First-principles data

Mg2VN2 (space group P-3m1) | DFT (r2SCAN) | mean atomic volume: 11.7 Å^3/atom